According to DFT-PBEsol, the point defect Bi_Ge in Ge1 Li1 O5 Ta1 [C2/c] (1/4 substitution) has a M_tot per cell of 1 Bohr magnetons and a highest spin moment of any atom of 0.188 Bohr magnetons. According to DFT (r2SCAN), a neutral Li vacancy (site 1 of 2) in Li2TaNbO6 [R3] (40-atom cell) has a M_tot per cell of 1 Bohr magnetons and a highest spin moment of any atom of 0.143 Bohr magnetons.